Calculated properties

bare (111) face of copper, HfI4 adsorbed, lateral cell area: 0.88 nm² / r2SCAN+rVV10 / d(Hf_ads–Cu_surf), shortest 2.39 Å / d(I_ads–Cu_surf), shortest 2.74 Å / percentage elongation of the most stretched Hf-I bond of the adsorbate 10 % / Bader charge of the adsorbate -0.05 e
N on O's site in amorphous In-Ga-Zn oxide (In:Ga:Zn = 1:1:2), at an O site originally bonded to Ga at 1.86 Å, Ga at 1.88 Å, Zn at 1.99 Å / DFT-HSE06 (remark: a learned potential made the glass; not checked against measurements, and a related check on crystals missed; one site in one model; includes a lasting rearrangement of the glass) / charge-state transition level (+1/−1) referenced to the VBM 1.24 eV
glassy Ga$_2$O$_3$, Ga atom (neighbours O at 1.82, 1.84, 1.92 and 2.04 Å; nearest metal Ga at 2.83 Å; 1.94 Å from the defect) at an O vacancy (charge +1; the missing O was bonded to 2 Ga; nearest metals Ga at 1.8 Å, Ga at 1.9 Å, Ga at 2.6 Å, Ga at 3.6 Å and Ga at 3.6 Å) / HSE06 on r2SCAN geometries (remark: not checked against measurements; a learned potential made the glass; the structure isn't a minimum in HSE06; this method's Ga and In couplings were 30 to 70% too small in two measured radicals; the isotropic part lacks core polarization; this form is never the stable one in HSE06) / ⁶⁹Ga Fermi-contact hyperfine constant 240 MHz / ⁶⁹Ga hyperfine tensor eigenvalue closest to zero 213 MHz / ⁶⁹Ga HFC tensor principal value of intermediate magnitude 215 MHz / largest-magnitude ⁶⁹Ga A-tensor principal component 291 MHz
otherwise H-passivated 4H-SiC(000$\bar{1}$) surface with bilayer-high steps, reaction CH3Cl(g) → CH3* + Cl* (dissociative adsorption; CH3 goes to the Si atom and Cl to the C atom) at an atom of a step's edge and the lower terrace's nearest (bare Si and bare C), 2.62 nm² slab cell / transition-state theory on rev-vdW-DF2//r2SCAN+rVV10 (remark: r2SCAN+rVV10 missed its lab check on barriers; a lower path may exist) / log10(rate/s⁻¹) per free site from the gas at 1 Torr, 1100 °C 2.9 / log10(rate/s⁻¹) per free site from the gas at 1 Torr, 1350 °C 2.8 / log10(rate/s⁻¹) per free site from the gas at 1 Torr, 1600 °C 2.8 / log10 of the rate constant in s⁻¹ from the adsorbed state at 1100 °C 11.1 / log10 of the rate constant in s⁻¹ from the adsorbed state at 1350 °C 11.4 / log10 of the rate constant in s⁻¹ from the adsorbed state at 1600 °C 11.5
reaction Ru(MeCp)* + O* → Ru* + cyclo[C(CH3)(O)CHCHCHCH]* on Ru(0001) / harmonic transition-state theory on rev-vdW-DF2 (remark: this method missed its lab check on barriers; only an estimate, as no saddle converged) / log10 of the forward rate constant in s⁻¹ at 200 °C, per site at unit coverages -5.7 / log10 of the forward rate constant in s⁻¹ at 300 °C, per site at unit coverages -2.8 / log10 of the forward rate constant in s⁻¹ at 400 °C, per site at unit coverages -0.7 / log10 k$_b$ (s⁻¹ per site, unit coverages) at 300 °C 11.0
hydroxylated (0001) surface of α-Al$_2$O$_3$ with a bridging OH density of 15.3 nm⁻², surface O atom (bonded to H and 2 Al, and to In of the adsorbate; donating 2 H bonds to O; 0.1 Å above the adsorbate-free surface's top heavy atom) beside the adsorbed product of the step O-H* + InMe3 → O-InMe2* + CH4, at a coverage of 0.73/nm² / HSE06 ΔSCF on r2SCAN+rVV10 geometries (remark: its lab check passed, but had no case like this; the product may have lower forms) / O 1s binding energy (referenced to the vacuum level of the adsorbate-free surface, calibrated to one measured line) 535.98 eV / ΔBE(O 1s) vs. the substrate peak 1.82 eV
amorphous HfO2 between Ru(0001) electrodes, Hf atom (bonded to 5 O at 2.09 to 2.15 Å and 2 Ru at 2.86 to 3.27 Å; 2.0 Å from the defect's centre; 2.6 Å into the amorphous HfO2 from the electrode's outer plane) at an O vacancy (2.2 Å into the amorphous HfO2 from the electrode's outer plane) in a stack / PBEsol ΔSCF on r2SCAN geometries (remark: atoms' shifts narrowly missed their lab check; one small model of the interface; the stack has a lower, rebuilt form; includes a wider rearrangement of the stack; a final state screened by an electron from the metal, up to 1 eV under the poorly screened one; the frozen core made Hf's shifts 21% too large in test molecules) / defect-induced shift in the Hf 4f binding energy of the same atom 0.07 eV / contribution of initial-state effects to the hafnium 4f XPS shift compared with the same atom without the defect 0.23 eV / final-state (screening) contribution to the Hf 4f binding energy shift relative to the same atom in the defect-free structure -0.16 eV
monoclinic HfO2 (space group P21/c), vacancy of O, on the O site with 3 Hf neighbours at a mean 2.08 Å, net spin 0 μB at charge +2 and 1 μB at charge +1 / DFT-HSE06 (remark: the host also self-traps holes; such barriers missed their lab check, and real ones can be far lower) / classical barrier to hole trapping by the defect in charge state +1, from configuration-coordinate curves 1.34 eV / nonradiative hole capture barrier in the Marcus approximation, charge state +1 before capture 1.12 eV
decomposition IrCl$_2$* → IrCl* + Cl* over Si-terminated IrSi(011), indexed with b < a < c / RPBE//rev-vdW-DF2 (remark: this method puts whole depositions too far uphill) / ΔE of reaction with adsorbates at infinite separation -0.64 eV
W(110) with 0.9 F per nm² on its terrace, etch step *WF3 + *F → WF4(g) (the W is an adatom, and takes F from the terrace), 1.13 nm² cell / rev-vdW-DF2//r2SCAN+rVV10 (remark: not checked against measurements) / reaction energy excluding product desorption 0.29 eV
Pt5AgP (space group P4/mmm), r2SCAN structure / HSE06 + Boltzmann transport with a constant mean free path (remark: not checked against measurements; the lattice has imaginary phonons at 295 K in one or more functionals) / transverse orbital magnetoresistance ratio averaged over three axes for field times mean free path of 100 T nm 2.0 % / transverse orbital magnetoresistance ratio averaged over three axes for field times mean free path of 1000 T nm 52 % / orbital LMR at B × MFP = 100 T nm (mean of three axes) 0.70 % / orbital LMR at B × MFP = 1000 T nm (mean of three axes) 17 %
2H-WSe2 (space group P63/mmc), Ba on W's site / DFT-HSE06 / highest stable charge state 0.00 e / lowest stable net charge -2 e
gas-phase reaction TaCl4(OtBu) → TaCl4 + OtBu / a collision-limit estimate on CCSD(T)//PBE0-D3(BJ) (remark: not checked against measurements) / upper limit of log10 k∞ (k∞ in s⁻¹) at 200 °C -26.9 / upper limit of log10 k∞ (k∞ in s⁻¹) at 300 °C -18.8 / upper limit of log10 k∞ (k∞ in s⁻¹) at 400 °C -13.1
B1 Pd2 (space group Pnnm) / r2SCAN + spin-orbit coupling + Boltzmann transport (remark: the same calculation in r2SCAN missed its lab check) / ρ$_a$(373 K), phonon-limited 13.6 μΩ cm / phonon-limited electrical resistivity along b at 373 K 10.2 μΩ cm / ρ$_{ph}$ along the c axis at 373 K 29.9 μΩ cm / direction-averaged phonon-limited resistivity at 373 K 14.6 μΩ cm
amorphous In-Ga-Zn oxide (In:Ga:Zn = 4:2:3), O atom (bonded to 2 In and 2 Zn at 1.98 to 2.23 Å), defect-free, quenched sample 2 / DFT-r2SCAN (remark: such values missed their lab check; a learned potential made the glass) / ¹⁷O NMR quadrupolar coupling parameter C_Q 3.55 MHz / asymmetry parameter of the nuclear quadrupole interaction 0.38
the 180° domain wall on (11-20) in wurtzite Al0.917Lu0.083N, the armchair inversion boundary, one random arrangement of 240 sites / PBEsol on r2SCAN+rVV10 geometries (remark: not checked against measurements) / DW energy 253 mJ/m² / mean domain-wall motion barrier (rigid planar wall, one step) 254 mJ/m²
SiO$_2$(101) surface (α-cristobalite) bearing 4.9 OH/nm² as single silanols, reaction O-MoCl3(OH)* + H2O → O-MoCl2(OH)2* + HCl (co-reactant's ligand exchange; following O-H* + MoCl5 → O-MoCl4* + HCl and then O-MoCl4* + H2O → O-MoCl3(OH)* + HCl; the grafted Mo is bonded to one O of the surface), 1.63 nm² slab cell / transition-state theory on HSE06-D3(BJ)//r2SCAN+rVV10 with a CCSD(T) cluster correction (remark: r2SCAN+rVV10 missed its lab check on barriers; the products lie above the transition state) / log10(rate/s⁻¹) per free site from the gas at 1 Torr, 200 °C 1.6 / log10(rate/s⁻¹) per free site from the gas at 1 Torr, 300 °C 1.5 / log10(rate/s⁻¹) per free site from the gas at 1 Torr, 400 °C 1.5 / log10 of the rate constant in s⁻¹ from the adsorbed state at 100 °C -0.6 / log10 of the rate constant in s⁻¹ from the adsorbed state at 200 °C 2.0 / log10 of the rate constant in s⁻¹ from the adsorbed state at 300 °C 3.7
substitutional Al on the Ti site in amorphous Ru$_{50}$Ti$_{50}$, site-averaged / PBEsol on r2SCAN geometries (remark: not checked against measurements; a learned potential made the glass; only 1 site gave a value) / E$_{sub}$ (vs. bulk Al and bulk Ti) -0.24 eV
Pca2_1 Hf$_{0.5}$Zr$_{0.5}$O$_2$:(La,Ge) with 6.25% La and 3.12% Ge on the cation sublattice and 1.56% charge-compensating V_O on the O sublattice, no applied stress, one quasirandom Zr$_{15}$Hf$_{14}$La$_2$GeO$_{63}$ supercell, single-domain homogeneous reversal, Pbcm-mediated, O crossing from one side of the cation planes to the other / HSE06 on r2SCAN+rVV10 geometries (remark: not checked against measurements) / energy barrier to polarisation reversal, ΔE$_b$ 164.8 meV per formula unit
breaking of the Si–C bond in Si(CH$_2$SiH$_3$)$_2$F-CH$_2$SiH$_3$ (model cluster for SiC or SiCO) by aqueous HF, 3 extra explicit H2O, [etchant] = 1 M, associative pathway / ωB97M-V/C-PCM//B3LYP-D4 (remark: this method missed its lab check; the change with temperature is unreliable) / log10 k (Eyring, per bond, k in s⁻¹, 80 °C, 1 M etchant) -14.0
unimolecular decomposition of GeF$_2$(NH$_2$)$_2$(g) to GeF(NH$_2$)$_2$(g) and F(g) / ωB97M-V//ωB97X-D3(BJ) (remark: not checked against measurements) / bond dissociation energy D_0 5.54 eV
a-In–Ga–Zn–O with cation ratio In:Ga:Zn = 4:1:1, In atom (neighbours O at 2.10, 2.16, 2.18, 2.21 and 2.48 Å; nearest metal Zn at 3.11 Å; 5.29 Å from the defect) at an O vacancy holding one H (charge 0; as H on metal; the missing O was bonded to 2 In, 1 Ga and 1 Zn; nearest metals Zn at 2.0 Å, In at 2.3 Å, In at 2.3 Å, Ga at 2.3 Å and Ga at 3.3 Å) / HSE06 on r2SCAN geometries (remark: not checked against measurements; a learned potential made the glass; it may ionize in a larger cell; this method's Ga and In couplings were 30 to 70% too small in two measured radicals; the isotropic part lacks core polarization; this form is never the stable one in HSE06) / A$_{iso}$(¹¹⁵In) 1130 MHz / principal value of A(¹¹⁵In) with the smallest magnitude 1094 MHz / ¹¹⁵In hyperfine coupling tensor principal component (intermediate in magnitude) 1097 MHz / ¹¹⁵In hyperfine coupling tensor principal component (largest in magnitude) 1200 MHz
gas-phase dissociative electron attachment e⁻ + Zr(iPr)(OMe)3 → Zr(OMe)3⁻ + iPr / B2GP-PLYP-D3(BJ)//ωB97X-D3(BJ) (remark: not checked against measurements) / 0 K thermochemical threshold energy 2.38 eV
O$_2$ adsorbed on TiN(111) whose next N layer is made up entirely of O, with one H per three O, attached to O, coverage 1.08 × 10¹⁴ cm⁻², molecular state / vdW-DF2 (remark: not checked against measurements; an idealized termination; at best metastable, as a reacted form is lower in r2SCAN+rVV10; a bond of the surface opens) / adsorption energy (negative if bound) -3.13 eV